Q: What does r2SCAN ΔSCF give for a Zn atom (neighbours O at 1.88, 1.90 and 2.03 Å; H at 1.65 Å; nearest metal Zn at 2.90 Å; 1.65 Å from the defect) at an O vacancy holding one H (charge +1; as H on metal; the missing O was bonded to 1 In and 2 Zn; nearest metals Zn at 1.8 Å, In at 2.1 Å, Zn at 2.4 Å, Zn at 3.4 Å and Zn at 3.5 Å) in amorphous In-Zn oxide (In:Zn = 1:1) (remark: not checked against measurements; a learned potential made the glass; the structure isn't a minimum in HSE06; without the cell's charged background, about 0.2 eV higher per unit of positive charge)?
A: The Zn 2p binding energy relative to the average for zinc in the defect-free film is 0.35 eV.

Q: What does RPBE give for a single Mo adatom at an A step (with a square microfacet) of Ti(0001) (remark: the same calculation in r2SCAN+rVV10 missed its lab check on metal adatoms; the adatom is metastable, as it's lower once it enters or rearranges the surface)?
A: The E$_{ads}$ at the step foot (vs. free atom, negative = bound) is -5.041 eV.

Task: estimate the spin-polarized r2SCAN+rVV10 on geometries relaxed without spin result for a shorted capacitor of polar (Pca21) Hf0.5Zr0.5O2 (001) between O-ended IrO2(100) electrodes (8 cation planes thick, ordered alloy, rutile IrO2 strained to fit the film, abrupt single-domain model, polarization counted from cubic fluorite, with 1/2 O removed for each outermost cation at its top interface, polarized away from the top interface) (remark: the same calculation in HSE06 missed its lab check).
Answer: electron injection barrier at the electrode from which the polarization points away 2.41 eV, electron barrier height for polarization directed toward the interface 1.43 eV, Φ$_{p}$ (P pointing away from the interface) 2.18 eV and p-type Schottky barrier with polarisation pointing towards the interface 3.15 eV

Q: What does r2SCAN on HSE06 geometries give for a Pb-on-Ga substitution in β-gallium oxide (charge 0, spin 1/2, on the Ga site with 6 O at a mean 2.00 Å, about Cs symmetry, nucleus: Ga with 6 O at 1.92 to 2.08 Å, 6.13 Å from the atom with the most spin, mean of 2 alike) (remark: this charge is never the stable one)?
A: The ⁶⁹Ga nuclear quadrupole coupling eQV_zz/h is 8.35 MHz and the Voronoi spin population of the atom is 0.001 electrons.

Q: What does HSE06 ΔSCF on r2SCAN+rVV10 geometries give for a surface Si atom (bonded to O and Si, and to 2 O of the adsorbate; 1.1 Å below the adsorbate-free surface's top heavy atom) beside reacted RuO4 (split into O2Ru (on Ge and Si), O (on Si) and O (on Ge and Si)) on Si0.5Ge0.5(100), with OH on each dimer's Si and H on its Ge, on alternate sides of the row (coverage 0.82 per nm²) (remark: its lab check passed, but had no case like this; one random arrangement of the alloy; other products may be lower)?
A: The Si 2p3/2 binding energy (referenced to the vacuum level of the adsorbate-free surface, calibrated to one measured line) is 105.71 eV and the XPS chemical shift of Si 2p3/2 from the substrate component is 1.98 eV.

Q: What does RPBE on r2SCAN geometries give for Pt on Cu's site in amorphous Cu50Zr50 (mean over sites) (remark: the same calculation in r2SCAN missed its lab check; a learned potential made the glass; some hops end in hardly any well; sites were chosen for an easy hop of the host's atom)?
A: The vacancy-mechanism activation energy referenced to Cu self-diffusion, ΔE$_{m}$ − E$_{b}$ with E$_{b}$ positive for attraction is 0.08 eV.

Task: estimate the HSE06 result for Ca on Al's site next to S on N's site in wurtzite AlN [P63mc] (charge +1, spin 1/2, about Cs symmetry, nucleus: Ca with 4 N at 2.16 to 2.47 Å and 1 S at 2.47 Å, part of the defect, 2.18 Å from the atom with the most spin) (remark: the isotropic part lacks core polarization).
Answer: smallest principal ⁴³Ca hyperfine interaction constant by absolute value -2.98 MHz, principal ⁴³Ca hyperfine coupling of middle magnitude -3.33 MHz and largest-magnitude principal value of the ⁴³Ca hyperfine tensor -31.8 MHz

Q: What does r2SCAN on r2SCAN+rVV10 geometries give for an F atom (bonded to C; one of 2 alike) of intact adsorbed CHF3 on bare anatase TiO2(101) (coverage 0.86 per nm²)?
A: The atoms-in-molecules (AIM) charge on F in the ground state is -0.66 e, the Bader charge of F with the core hole (hole charge included) is 0.08 e and the increase in the adsorbate's Bader electron population with the core hole (an overestimate of the charge transfer) is 0.06.

Q: What does r2SCAN ΔSCF on r2SCAN+rVV10 geometries give for an O atom (in ClMoO2; bonded to Mo, and to 2 Cu of the surface) of the adsorbed product of the step MoO2Cl2 → MoO2Cl* + Cl* on bare Cu(110) surface (at a coverage of 0.93/nm²) (remark: its lab check passed, but had no case like this; not fully relaxed in its magnetic state; the product may have lower forms)?
A: The O 1s BE (vs. E$_{F}$, one-point calibration to experiment) is 530.27 eV.

Q: What does r2SCAN+rVV10 give for a Cl atom (bonded to Ga of the surface) of reacted Cl2 (split into Cl (on N) and Cl (on Ga)) on clean GaN(10$\bar{1}$0) surface (at a coverage of 1.01/nm²) (remark: other products may be lower)?
A: The Cl–Ga bond length to the surface is 2.15 Å and the vertical distance above the highest heavy atom of the adsorbate-free surface is 2.2 Å.

Task: estimate the ωB97M-V/C-PCM//B3LYP-D4 result for the aqueous cleavage of the Si-N bond of Si(OH)3-NHSiH3 (a cluster model of silicon nitride) by water (no further explicit waters, etchant at 1 mol/L, direct path with no adduct) (remark: this method missed its lab check).
Answer: G(reactant complex) − G(separated reactants) at 25 °C 7.5 kJ/mol, ΔG‡ relative to separated reactants (Si-O forming, Si-N breaking, 25 °C) 139.7 kJ/mol and G(product complex) − G(separated reactants) at 25 °C -21.5 kJ/mol

Task: estimate the r2SCAN+rVV10 result for the reaction N (adatom) + As (top layer) → N (top layer) + As (adatom) (incorporation of an adatom) on AlAs(110) surface without adsorbates (1.36 nm² simulation cell).
Answer: Bader charge on the N atom in the adatom position -2.03 e